DFT results

breaking of the silicon-silicon bond in Si(OH)F2-SiH3 (a molecular model of silicon) by HF under aqueous conditions, 3 added explicit waters, c(etchant) = 1 mol/L, associative path instead of the lowest path located; ωB97M-V/C-PCM//B3LYP-D4 (remark: this method missed its lab check); Gibbs energy barrier at 25 °C (largest rise from the reactants or any minimum reached first) 109.5 kJ/mol
CsCu4S3 (P4/mmm), r2SCAN structure; r2SCAN + SOC; product ρλ of resistivity and mean free path (constant mean free path, along a) 21.8 ×10⁻¹⁶ Ω m²; product ρλ of resistivity and mean free path (constant mean free path, along c) 232 ×10⁻¹⁶ Ω m²; product ρλ of resistivity and mean free path (constant mean free path, from the conductivity's mean over directions) 31.2 ×10⁻¹⁶ Ω m²
Ag_Nb in NbSi2(10-12) (Si-terminated, site depth 1.2 Å); BEEF-vdW on rescaled rev-vdW-DF2 geometries (remark: the same calculation in rev-vdW-DF2 missed its lab check on pure metals); substitution energy (Ag taken from solid Ag, Nb returned to solid Nb) 2.02 eV; segregation energy (from the like site 4.1 Å deep, negative if this site is favored) -1.72 eV
VZn3 (Pm-3m); rev-vdW-DF2; shortest V-Zn distance 2.689 Å; shortest Zn-Zn distance 2.689 Å